Calculated properties

At the ωB97M-V/SMD//B3LYP-D4 level, the third transition state in the aqueous cleavage of the Sn-N bond of SnF3-NHSn(OH)3 (a cluster model of the oxidised surface of a nitride of Sn) by H2O2 (keeping its O-O bond) (3 further explicit waters, etchant at 1 mol/L, a path on which the metal first binds the new group; at this point: Sn-N breaks) shows a Wiberg bond order between the central Sn and the leaving N of 0.07, an IAO-derived charge of the tin center of 2.06 e and a charge of the departing N atom in the intrinsic atomic orbital basis of -0.98 e.
At the ωB97M-V/SMD//B3LYP-D4 level, the intermediate in the aqueous cleavage of the Sn-N bond of SnF3-NHSn(OH)3 (a cluster model of the oxidised surface of a nitride of Sn) by HF with H3O⁺ (3 further explicit waters, etchant at 1 mol/L, its parts already together, a path on which the metal first binds the new group; at this point: with the bond whole and a new group other than water on the metal) shows a Wiberg bond order between the central Sn and the leaving N of 0.48, an IAO-derived charge of the tin center of 2.10 e, a charge of the departing N atom in the intrinsic atomic orbital basis of -0.94 e and a Wiberg bond index of the newly formed Sn–O bond of 0.39.